Crystal	Space group	System	Functional	Remark	Result
Y3RhPd2InSn2	Amm2, No. 38	(010)-oriented surface, 6.6-Å-thick slab	HSE06 hybrid DFT	-	theoretical electronic band gap 0.0 eV
Ba5RhAu2 intermetallic	Pbam, No. 55	(100)-oriented surface, 9.0-Å-thick slab	MS0	-	WF 2.3 eV
Zr2TiC2 (zirconium titanium carbide)	C2/m, No. 12	(010)-oriented surface, 9.3-Å-thick slab	r2SCAN meta-GGA	-	electronic DOS in a window of about ±0.2 eV centered on the Fermi energy 0.402 states/eV per atom
CoTeO3	Pnma, No. 62	-	PBEsol+SOC	not the ground state	net magnetization 0.6 μB/atom
Mn3Sn intermetallic	P6_3/mmc, No. 194	(10-10)-oriented surface, 4.6-Å-thick slab	r2SCAN meta-GGA	-	electronic DOS in a window of about ±0.2 eV centered on the Fermi energy 0.482 states/eV per atom; spin polarization ratio near the Fermi energy -2.49 %; largest local magnetic moment (spin contribution) 3.964 μ_B
Ta2CoSi2	C2/m	Pt substituting for Co, 1 in 6	HSE06 hybrid DFT	-	electronic DOS in a window of about ±0.4 eV centered on the Fermi energy 0.308 states/eV per atom
NaTaN2 (sodium tantalum nitride)	I-42d, No. 122	(110)-oriented surface, 7.5-Å-thick slab	r2SCAN meta-GGA	-	theoretical electronic band gap 1.3 eV
Ba2LuInSe5 (barium lutetium indium selenide)	P2_1, No. 4	neutral lutetium on the barium site (site 2 of 2), simulation box of 36 atoms	AM05	-	theoretical maximum gap around the Fermi energy 1.216 eV; theoretical highest occupied to lowest unoccupied eigenvalue gap 0.000 eV
V6RuCo	Pm-3	Ni substituting for Co, 1 in 4	r2SCAN meta-GGA	-	lattice parameter a 4.687 angstrom; average distance from the impurity site to the 12 nearest atoms 2.629 angstrom; relative variation of the volume per atom 0.175 %
ScZr5Zn4	P4/mmm	(110) surface, 9.2 Å film	HSE06 hybrid DFT	-	electronic DOS in a window of about ±0.2 eV centered on the Fermi energy 0.670 states/eV per atom
RhPt2Al3	P4/mmm	-	GGA-PBEsol	-	min. optical phonon freq. at Γ (imag. as negative) 52.54 1/cm
GaAl5PAs5	Pmm2	neutral As vacancy (site 3 of 5), 24-atom cell	r2SCAN meta-GGA	-	average nearest-neighbor outward relaxation at the defect site -0.150 angstrom; displacement d_max of the most displaced host atom 0.874 angstrom